| Compound | Symmetry | observed | Method | Density [g/cm³] | Energy above competing phases [meV/atom] | Cohesive energy [eV/atom] | States at Fermi level [per eV per atom] |
|---|---|---|---|---|---|---|---|
| layered LiTiO2 | R-3m | LiTiO2 (Fm-3m): density = 3.8 g/cm³ (powder, cubic, disordered Li and Ti) | r2SCAN | 3.95 | 35 | 5.82 | 0.26 |